DFT results

At the HSE06 level, orthorhombic cesium hydrogen selenide (CsSeH) in No. 36 shows a computed bandgap of 3.76 eV.
At the PBE0 level, Y5AlSi6O21 in C2 shows a V/N of 12.3 Å³/atom.
According to r2SCAN, cubic Cs₆W₂O₉ in No. 225 has a computed bandgap of 2.08 eV.
At the r2SCAN+U level, V_Fe⁰ in pseudobrookite-type iron dititanate (Fe-rich conditions) shows a formation energy E_f of 1.91 eV.
According to r2SCAN+rVV10, monoclinic CaGeAs in No. 14 has a computed bandgap of 0.00 eV.
At the r2SCAN+rVV10 level, the (110) surface of CdZn2Sn3N6 in I-42d shows an ionisation energy of 5.53 eV.
According to HSE06, hexagonal KSnP in No. 186 has a computed bandgap of 1.43 eV.
At the r2SCAN level, trigonal CeGeAsO₆ in No. 149 shows a theoretical density of 5.84 g cm⁻³, a decomposition energy ΔEd (compound minus competing phases) of 35 meV/atom and an E_coh per atom of 5.36 eV per atom.
At the r2SCAN level, orthorhombic TiTa₂C₃ in No. 71 shows a computed bandgap of 0.00 eV.
According to HSE06, monoclinic SrCaLaTaO₆ in No. 4 has a formation energy of -3.27 eV per atom.
At the r2SCAN level, a (118) slab of tetragonal La₂MoO₆ in No. 142 shows a surface energy σ of 0.67 J/m^2.
According to HSE06, rhombohedral CaMn(BO₃)₂ in No. 148 (remark: the magnetic order is undecided) has a magnetic moment per atom of 0.00 μ_B/atom.
According to r2SCAN, V_O⁰ in rhombohedral GaAlO₃ in No. 161 has a change in net spin moment caused by a single vacancy of 0.00 μ_B.
According to r2SCAN, hexagonal LiSrAs in No. 194 has a r2SCAN electronic dielectric constant of 7.53.
According to HSE06+D3, InGa3As4 in P-43m has a magnetic moment per atom of 0.00 μ_B/atom.
According to r2SCAN+rVV10, hexagonal Sr₂YS₃ in No. 194 has a formation energy of -2.36 eV per atom.